{"formula": "wurtzite aluminum nitride", "sg": "P6_3mc", "case": "Si_Al-Ge_Al complex, charge +1, spin 1/2, about Cs symmetry, nucleus: Al with 4 N at 1.88 to 1.90 Å, 3.13 Å from the atom with the most spin, mean of 2 alike", "xc": "DD-PBE0 on HSE06 geometries", "remark": "this charge is never the stable one; the isotropic part lacks core polarization", "²⁷Al isotropic hyperfine coupling constant [MHz]": -9.85, "b(²⁷Al) = (A_∥ − A_iso)/2 [MHz]": 0.36}
{"formula": "corundum (alumina)", "case": "Y_Al-La_Al complex, charge -1, spin 1/2, about C1 symmetry, nucleus: Al with 6 O at 1.83 to 2.01 Å, 2.98 Å from the atom with the most spin", "xc": "PBEsol on HSE06 geometries", "remark": "the isotropic part lacks core polarization", "²⁷Al isotropic hyperfine coupling constant [MHz]": 31.9, "b(²⁷Al) = (A_∥ − A_iso)/2 [MHz]": 0.31}